DFT results

We ran GGA-PBEsol on the (100) surface plane of perovskite SmRhO₃ (thickness t = 8.6 Å) and found that its mean distance to the nearest neighbour is 2.044 Å, its distance between the film's outermost nuclei is 7.676 Å and its shortest distance between two atoms is 1.935 Å.